{"formula": "HfPtS4", "sg": "P2/m", "xc": "r2SCAN+D3(BJ)", "⟨d⟩ from the Hf site to its 6 NNs [angstrom]": 2.530}